{"formula": "clean Ge(100)-p(2×2) buckled-dimer surface after addition of 12.5 F atoms per nm²", "case": "recoil ejection of GeF from the surface, GeF kicked collectively along the outward normal, 2 Ge–Ge + 2 Ge–F bonds to the surface, Ge depth 1.73 Å below the top atom, cell area 1.28 nm², 0 K", "xc": "r2SCAN", "remark": "Bader's method divides the host's own bonds unreliably", "Bader partial charge on the recoil germanium atom before it is kicked [e]": 1.31, "mean partial charge from Bader analysis on the germanium attached to it before momentum transfer [e]": 0.05}